crystal & space group & functional & total magnetic moment per atom [μB/atom] \\
\hline
cubic La-Pt compound La$_{4}$Pt$_{3}$ & I$\bar{4}$3d, no. 220 & DFT-PBE & 0.0 \\